baddeleyite-type hafnium(IV) oxide, Lu_Hf–Sn_Hf pair, charge 0, spin 1/2, about C1 symmetry, nucleus: O with 3 Hf at 2.15 to 2.21 Å and 1 O at 2.24 Å, with the most spin / DFT-HSE06 / net p-electron spin within the atom's projector augmented-wave sphere 0.487 electrons
α-aluminum(III) oxide (R-3c), Ca_Al–H_i pair, charge +2, spin 1, about C1 symmetry, nucleus: O with 3 Al at 1.86 to 1.94 Å and 1 Ca at 2.15 Å, 2.15 Å from the atom with the most spin / DFT-HSE06 / net p-electron spin within the atom's projector augmented-wave sphere 0.337 electrons
wurtzite aluminium nitride (P63mc), Ge_Al–Ti_Al pair, charge +1, spin 1/2, about Cs symmetry, nucleus: N with 3 Al at 1.85 to 1.89 Å and 1 Ti at 2.03 Å, 2.03 Å from the atom with the most spin / DFT-HSE06 / net p-electron spin within the atom's projector augmented-wave sphere 0.006 electrons
ordered Hf0.5Zr0.5O2 (Pc), Ta_Hf–Y_Zr pair, polar orthorhombic phase, Hf and Zr in alternate (001) planes, charge +1, spin 1/2, about C1 symmetry, nucleus: O with 2 Hf at 2.09 to 2.13 Å, 1 Zr at 2.20 Å and 1 Y at 3.02 Å, 2.7 Å from the atom with the most spin / DFT-HSE06 (remark: a lower, rearranged state exists) / net p-electron spin within the atom's projector augmented-wave sphere 0.044 electrons
hafnium(IV) silicate (I41/amd), N_O–Si_Hf pair, charge 0, spin 1/2, about Cs symmetry, nucleus: O with 2 Si at 1.66 to 1.80 Å and 1 Hf at 2.48 Å, 2.64 Å from the atom with the most spin, mean of 2 alike / DFT-HSE06 / net p-electron spin within the atom's projector augmented-wave sphere 0.013 electrons
wurtzite GaN (P63mc), Sc on Ga's site next to a vacancy of N, charge -1, spin 1, about Cs symmetry, nucleus: N with 4 Ga at 1.94 to 2.00 Å, 3.14 Å from the atom with the most spin / DFT-HSE06 (remark: the ground state is unsure) / net p-electron spin within the atom's projector augmented-wave sphere 0.049 electrons
monoclinic zirconium(IV) oxide, Sc_Zr–Sc_Zr pair, charge -1, spin 1/2, about C1 symmetry, nucleus: O with 2 Zr at 2.02 to 2.05 Å and 1 Sc at 2.15 Å, 2.76 Å from the atom with the most spin / DFT-HSE06 (remark: this charge is never the stable one) / net p-electron spin within the atom's projector augmented-wave sphere 0.018 electrons
rock-salt magnesium monoxide, Ga_Mg–H_i pair, charge +1, spin 1/2, about C4v symmetry, nucleus: O with 1 Ga at 1.85 Å and 5 Mg at 2.11 to 2.17 Å, 3.55 Å from the atom with the most spin / DFT-HSE06 (remark: this charge is never the stable one) / net p-electron spin within the atom's projector augmented-wave sphere 0.004 electrons
beta-Ga2O3 (C2/m), Fe on Ga's site next to N on O's site, charge +1, spin 5/2, on the Ga site with 6 O at a mean 2.00 Å and the O site with 3 Ga at a mean 1.87 Å, about Cs symmetry, nucleus: O with 3 Ga at 1.87 to 2.09 Å and 1 Fe at 2.01 Å, 2.01 Å from the atom with the most spin / DFT-HSE06 / net p-electron spin within the atom's projector augmented-wave sphere 0.083 electrons
rutile germanium(IV) oxide, As_Ge–Si_Ge pair, charge 0, spin 1/2, about C2v symmetry, nucleus: O with 2 Ge at 1.87 to 1.90 Å and 1 As at 1.95 Å, 1.95 Å from the atom with the most spin, mean of 2 alike / DFT-HSE06 (remark: this charge is never the stable one) / net p-electron spin within the atom's projector augmented-wave sphere 0.077 electrons